Calculations on tetragonal HfN2U (P4/mmm, tetragonal) with DFT-HSE06 yield a density of states within about 0.4 eV of the Fermi level of 0.536 states/eV per atom and an energy of mixing from UN and HfN in the Fm-3m structure of 62.36 meV/atom.
With DFT-PBEsol, we obtain for the point defect Cu_Rh in tetragonal BBaRh (P4/nmm, tetragonal) (1 out of 8) a density of states within about 0.4 eV of the Fermi level of 0.664 states/eV per atom.
Calculations on I substituting for Se (site 4 of 7) in NbW3Se7Te (P3m1) (1 in 21) with r²SCAN+D3(BJ) yield a density of states within about 0.4 eV of the Fermi level of 0.208 states/eV per atom.
With DFT-HSE06, we obtain for a neutral Ga-on-Sn antisite in La5Ga2Sn (I4/mcm) (32-atom cell) a density of states within about 0.4 eV of the Fermi level of 0.773 states/eV per atom.